atomic Cl adsorbed on Ni/Si-terminated NiSi(111) precovered with 0.6 iPr-dad per nm², 1.54 nm² cell, iPr-dad: 1,4-diisopropyl-1,4-diazabutadiene / optB88-vdW//rev-vdW-DF2 (remark: the same calculation in rev-vdW-DF2 missed its lab check on clean surfaces) / energy of adsorption (negative = exothermic) -3.89 eV